Calculated properties

formula  case  method  remark  result
O vacancy in the vicinity of the a-SiO2/a-ZrO2 interface  layer: amorphous ZrO2, distance from interface 2: 4.7 Å, bonded atoms: 2 Zr  r²SCAN  one site in one model; a metastable level in HSE06; the glass itself may hold the carrier; the same calculation in HSE06 missed its lab check  +1/0 CTL referenced to the VBM of amorphous ZrO2 3.52 eV
H_i point defect near the interface of a-ZrO2 on a-Al2O3  site in a-Al2O3 at 1.4 Å from interface no. 2, bound to 1 O in the +1 state and to 1 Zr in the -1 state  HSE  one site in one model; a metastable level; the H stays a proton, with its electrons on the stack's own atoms; this method missed its lab check  0/-1 CTL referenced to the VBM of amorphous ZrO2 3.38 eV; trap depth below the conduction band of amorphous ZrO2, 0/-1 transition 1.68 eV; 0/-1 CTL referenced to the VBM of amorphous Al2O3 3.03 eV; trap depth below the conduction band of amorphous Al2O3, 0/-1 transition 2.41 eV